DFT results

When Ag₂CuF₆ (P2₁/c, No. 14) is calculated with PBE0, the calculated smallest direct band-gap energy Eg,dir is 3.52 eV, the theoretical density is 5.26 g cm⁻³ and the energy above the lowest-energy combination of other phases is 27 meV/atom.

When Fe2Rh (Pmma) is calculated with DFT (r2SCAN), the theoretical density is 9.23 g cm⁻³, the energy above the lowest-energy combination of other phases is -3 meV/atom, the E_coh per atom is 5.12 eV per atom and the DOS(EF) is 0.22 per eV per atom.